At the r2SCAN+rVV10 level, a bilayer of α-In2Se3-type Ga2Se3 (fourfold side down) in AbBcA AbBcA stacking (sites lettered from the bottom, anions in capitals) (remark: not checked against measurements) shows an energy relative to AbBcA BcCaB stacking of 77.58 meV per unit cell, an interlayer distance between facing atomic planes of 3.954 Å and a Δφ (electrostatic potential in vacuum, above minus below) of -2515.4 mV. At the r2SCAN+rVV10 level, a bilayer of α-In2Se3 (fourfold side down) with its upper layer shifted 1/6 of the cell's long diagonal from AbBcA AbBcA stacking (sites lettered from the bottom, anions in capitals, AbBcA BcCaB is at 1/3) (remark: not checked against measurements; rough, as the gap is nearly or fully closed; a layer's own planes slip at some shifts, so it may keep its form only by symmetry) shows an energy relative to AbBcA BcCaB stacking of 56.22 meV per unit cell, an interlayer distance between facing atomic planes of 3.424 Å and a Δφ (electrostatic potential in vacuum, above minus below) of -2478.0 mV.